1. Cu2Pt3 (P-3m1): DFT (PBE) density of states within about 0.2 eV of the Fermi level 1.337 states/eV per atom, Drude plasma energy (mean over directions) 5.182 eV, Drude plasma energy (in the basal plane) 4.957 eV, Drude plasma energy (along c) 5.606 eV, resistivity times mean free path, ρλ (mean over directions) 7.807 10⁻¹⁶ Ω m², resistivity times mean free path, ρλ (in the basal plane) 8.503 10⁻¹⁶ Ω m²